r2SCAN+U run on RbCoF4 [P4/mbm] finished: density = 4.06 g/cc, E_hull (compound itself excluded from the hull) = 13 meV per atom